First-principles data

Formula & Symmetry & Method & Result \\
\hline
rorisite (CaClF) & P4/nmm & DFT-r2SCAN & mean Bader charge (Ca) 1.66 e; mean Bader charge (Cl) -0.82 e; mean Bader charge (F) -0.85 e \\
Ag2 Ga4 Mg1 & Imm2 & DFT-r2SCAN & mean Bader charge (Mg) 1.55 e; mean Bader charge (Ag) -0.37 e; mean Bader charge (Ga) -0.20 e \\
Ni2Mn3Cr(PO4)6 & P1 & r²SCAN+U & mean Bader charge (Ni) 1.46 e; mean Bader charge (Mn) 2.09 e; mean Bader charge (Cr) 2.02 e; mean Bader charge (P) 3.90 e; mean Bader charge (O) -1.44 e \\
Ba3 Pt2 Sn4 & C2/m & DFT-r2SCAN & mean Bader charge (Ba) 1.32 e; mean Bader charge (Pt) -1.32 e; mean Bader charge (Sn) -0.33 e \\
C₆H₆O₃ & P1̄ & r²SCAN+rVV10 & mean Bader charge (C) 0.43 e; mean Bader charge (H) 0.18 e; mean Bader charge (O) -1.22 e \\
I8 Li1 Sn3 & R3̄m & r²SCAN+rVV10 & mean Bader charge (Li) 0.91 e; mean Bader charge (Sn) 0.99 e; mean Bader charge (I) -0.48 e \\
Au1 Rh1 Sc1 Zn1 & I4̄m2 & DFT-r2SCAN & mean Bader charge (Sc) 1.62 e; mean Bader charge (Rh) -0.80 e; mean Bader charge (Au) -1.04 e; mean Bader charge (Zn) 0.22 e \\
Bi2 Ni3 Se2 & C2/m & DFT-r2SCAN & mean Bader charge (Ni) 0.06 e; mean Bader charge (Bi) 0.43 e; mean Bader charge (Se) -0.53 e \\
Ba2RhPt3Sb4 & P-4m2 & DFT-r2SCAN & mean Bader charge (Ba) 1.31 e; mean Bader charge (Rh) -0.55 e; mean Bader charge (Pt) -1.03 e; mean Bader charge (Sb) 0.26 e \\
Ac1 In2 Mg6 & P4/mmm & DFT-r2SCAN & mean Bader charge (Ac) 1.54 e; mean Bader charge (Mg) 0.51 e; mean Bader charge (In) -2.31 e \\
Nd1 Zn11 & I4₁/amd & DFT-r2SCAN & mean Bader charge (Nd) 1.46 e; mean Bader charge (Zn) -0.13 e \\
Ca2 O8 Se3 & P1̄ & DFT-r2SCAN & mean Bader charge (Ca) 1.66 e; mean Bader charge (Se) 2.05 e; mean Bader charge (O) -1.18 e \\
Pd7AuSb2 & I4/mmm & DFT-r2SCAN & mean Bader charge (Pd) -0.16 e; mean Bader charge (Au) -0.19 e; mean Bader charge (Sb) 0.66 e \\
Al1 Ni12 Ti3 & P4/mmm & DFT-r2SCAN & mean Bader charge (Ti) 1.45 e; mean Bader charge (Ni) -0.53 e; mean Bader charge (Al) 2.01 e \\
La1 Ni1 Pt2 & R3̄m & DFT-r2SCAN & mean Bader charge (La) 1.55 e; mean Bader charge (Ni) 0.07 e; mean Bader charge (Pt) -0.81 e \\
Ti12PdZn3 & P4/mmm & DFT-r2SCAN & mean Bader charge (Ti) 0.60 e; mean Bader charge (Pd) -2.29 e; mean Bader charge (Zn) -1.63 e \\
lithium hexachlorohafnate (Li₂HfCl₆) & P3̄1c & r²SCAN+rVV10 & mean Bader charge (Li) 0.91 e; mean Bader charge (Hf) 2.50 e; mean Bader charge (Cl) -0.72 e \\
C3 Hf2 Sn3 Zr4 & C2/c & DFT-r2SCAN & mean Bader charge (Hf) 1.64 e; mean Bader charge (Zr) 1.61 e; mean Bader charge (Sn) -1.00 e; mean Bader charge (C) -2.24 e \\
C₁₀H₁₀O₄ & P1̄ & r²SCAN+rVV10 & mean Bader charge (C) 0.27 e; mean Bader charge (H) 0.22 e; mean Bader charge (O) -1.24 e \\
MgZn2-type Li₂Ca & - & DFT-r2SCAN & mean Bader charge (Ca) -0.60 e \\
Ca1 O12 Pu3 Tl4 & Im3̄m & r²SCAN+U & mean Bader charge (Tl) 0.78 e; mean Bader charge (Ca) 1.65 e; mean Bader charge (Pu) 2.69 e; mean Bader charge (O) -1.07 e \\
KGa3 & I-4m2 & DFT-r2SCAN & mean Bader charge (K) 0.76 e; mean Bader charge (Ga) -0.25 e \\
Co2 Li1 O4 & P2/m & r²SCAN+U & mean Bader charge (Li) 0.91 e; mean Bader charge (Co) 1.59 e; mean Bader charge (O) -1.02 e \\
ilmenite-type TlSbO₃ & - & r²SCAN+rVV10 & mean Bader charge (Tl) 0.77 e; mean Bader charge (Sb) 3.03 e; mean Bader charge (O) -1.27 e \\